Simulation summary

Mo2TaTi (Cmcm) | PET-OMAD-S (machine-learned potential) (remark: without LO-TO splitting) | highest-frequency Γ mode without LO–TO splitting: 272 cm⁻¹
MoSiTa (Ima2) | GGA-PBEsol (remark: without LO-TO splitting) | highest-frequency Γ mode without LO–TO splitting: 454 cm⁻¹
BaPt3 (R-3m) | GGA-PBEsol (remark: without LO-TO splitting) | highest-frequency Γ mode without LO–TO splitting: 170 cm⁻¹
AsBaCaCdP (Cmc21) | GGA-PBEsol (remark: without LO-TO splitting) | highest-frequency Γ mode without LO–TO splitting: 263 cm⁻¹
Mo2Ru5 (R-3m) | PET-OMat-S (machine-learned potential) (remark: without LO-TO splitting) | highest-frequency Γ mode without LO–TO splitting: 222 cm⁻¹
Ca2AgN (Cmcm) | GGA-PBEsol (remark: without LO-TO splitting) | highest-frequency Γ mode without LO–TO splitting: 458 cm⁻¹
Ag2SnSSe2 (Cmc21) | PET-MAD-S 1.6 (machine-learned potential) (remark: without LO-TO splitting) | highest-frequency Γ mode without LO–TO splitting: 285 cm⁻¹
C3La2MoW (Cm) | GGA-PBEsol (remark: without LO-TO splitting) | highest-frequency Γ mode without LO–TO splitting: 679 cm⁻¹
C2Hf2NZr (P-3m1) | GGA-PBEsol (remark: without LO-TO splitting) | highest-frequency Γ mode without LO–TO splitting: 643 cm⁻¹
Ag3In3Mg (R-3) | GGA-PBEsol (remark: without LO-TO splitting) | highest-frequency Γ mode without LO–TO splitting: 246 cm⁻¹
BaCaPt (P4/nmm) | GGA-PBEsol (remark: without LO-TO splitting) | highest-frequency Γ mode without LO–TO splitting: 234 cm⁻¹
AlAuTa2 (P4mm) | EAM (force field) (remark: doubtful: it relaxed to a cell whose proportions differ from the given one's by over 8%; without LO-TO splitting) | highest-frequency Γ mode without LO–TO splitting: 192 cm⁻¹